Computed values

We ran r2SCAN on tetragonal Cu₄Ag₅ (I4/mmm, no. 139) and found that its formation energy from the elements is 0.04 eV/atom.

We ran r²SCAN+rVV10 on monoclinic NbZrSe₄ (P2/m, no. 10) (+3% strain applied along the [001] axis) and found that its density of electronic states g(E) within roughly 0.2 eV on either side of the Fermi level is 0.443 states/eV per atom, its energy relative to the unstrained structure is 7.489 meV/atom and its tension-positive uniaxial stress is 3.410 GPa.